Simulation summary

hexagonal Mn$_{2}$AlAs$_{3}$ [P$\bar{6}$m2] (at 3 GPa) was studied in GGA-PBEsol (remark: doubtful), where its near-Fermi-level density of states (DOS, window half-width ≈ 0.2 eV) equals 0.760 states/eV per atom and its spin polarization around the Fermi energy equals -30.87 %.
Within PBE+U, BaGdSi4N7 [P63mc] is found to have a mean atomic volume of 12.5 Å³ per atom.
ferroelectric orthorhombic hafnium(IV) oxide (+4.5% shear strain between [100] and [010]) was studied in GGA-PBE, where its electron effective mass m* equals 1.81 m0.
Within LDA, CdZnTe2 [P-4m2] (-3% biaxial strain in the (001) plane) is found to have a directionally averaged hole effective mass (harmonic mean) of 0.110 m0.